Simulation summary

When hexagonal Ca2Y2CSb2 (P-6m2) is calculated with PET-MAD-S 1.6 (machine-learned potential), the lowest optical phonon at the zone centre (negative if imaginary) is 70.22 cm⁻¹.
We ran DFT (PBEsol) on tetragonal HfNbTa2Mo4 (P4/mmm) and found that its lowest optical phonon at the zone centre (negative if imaginary) is 101.0 cm⁻¹.
When rhombohedral Co3Au3Sn2 (R3m) is calculated with PET-OMat-S (machine-learned potential), the lowest optical phonon at the zone centre (negative if imaginary) is 42.21 cm⁻¹.
We ran DFT (PBE) on a 2D sheet of NbSe2 (+2% in-plane biaxial strain) and found that its lowest optical phonon at the zone centre (negative if imaginary) is 119.2 cm⁻¹.
We ran SevenNet-0 (machine-learned potential) on tetragonal HfTa3O8 (P4/mmm) and found that its lowest optical phonon at the zone centre (negative if imaginary) is -138.0 cm⁻¹.
We ran CHGNet 0.3.0+D3(BJ) (machine-learned potential) on HfO2 (P42/nmc) (+2% biaxial strain in the (110) plane) and found that its lowest optical phonon at the zone centre (negative if imaginary) is -93.58 cm⁻¹.
When hexagonal TlScS2 (P63/mmc) ((0001) biaxial strain, ε = +2%) is calculated with DFT (PBEsol), the lowest optical phonon at the zone centre (negative if imaginary) is 34.70 cm⁻¹, the mean electronic relative permittivity is 9.066 and the long-wavelength refractive index (mean over directions) is 3.011.
When tetragonal CdZnS2 (P-4m2) ((001) plane strained biaxially by -4.5%, remaining dimensions unchanged) is calculated with DFT (PBE), the lowest optical phonon at the zone centre (negative if imaginary) is 55.15 cm⁻¹, the mean electronic relative permittivity is 6.055 and the long-wavelength refractive index (mean over directions) is 2.461.
When PtS2 (P-3m1) is calculated with PET-OMat-S+D3(BJ) (machine-learned potential), the lowest optical phonon at the zone centre (negative if imaginary) is 290.8 cm⁻¹.
We ran DFT (PBEsol) on monoclinic Sc2Ti2O7 (C2/m) (ε_[100] = +0.75%, uniaxial) and found that its lowest optical phonon at the zone centre (negative if imaginary) is 97.16 cm⁻¹, its mean electronic relative permittivity is 4.675 and its long-wavelength refractive index (mean over directions) is 2.162.
We ran PET-MAD-S 1.6 (machine-learned potential) on rhombohedral AgLiCl2 (R-3m) and found that its lowest optical phonon at the zone centre (negative if imaginary) is 83.90 cm⁻¹.
When rhombohedral Al2CS (R3m) (ε_[11-20] = -1%, uniaxial) is calculated with PET-OMAD-S (machine-learned potential), the lowest optical phonon at the zone centre (negative if imaginary) is 136.9 cm⁻¹.
When BaCaTi2O6 (P4mm) is calculated with DFT (PBE), the lowest optical phonon at the zone centre (negative if imaginary) is 123.3 cm⁻¹, the mean electronic relative permittivity is 5.423, the long-wavelength refractive index (mean over directions) is 2.329 and the birefringence (extraordinary less ordinary index) is -0.194.
When rhombohedral ScTaC2 (R-3m) ((0001) biaxial strain, ε = +1.6%) is calculated with PET-OMAD-S (machine-learned potential), the lowest optical phonon at the zone centre (negative if imaginary) is 185.1 cm⁻¹.
We ran DFT (LDA) on tetragonal InSnTe2 (P4/mmm) ((001) biaxial strain, ε = +0.5%) and found that its lowest optical phonon at the zone centre (negative if imaginary) is 33.52 cm⁻¹.
We ran PET-OMat-S (machine-learned potential) on monoclinic NbHf3O8 (P2/m) and found that its lowest optical phonon at the zone centre (negative if imaginary) is 71.22 cm⁻¹.